Cu3Au-type PtNi3, spins ferromagnetic by HSE06 hybrid DFT -> net magnetic moment μ 0.70 μB per atom; vs experiment: PtNi3 (Cu3Au type, Pm-3m): saturation moment per atom 0.415 μB (0 K, ordered state)
Cr3Ir13 (space group Amm2, No. 38) by HSE06 hybrid DFT (remark: doubtful) -> net magnetic moment μ 0.41 μB per atom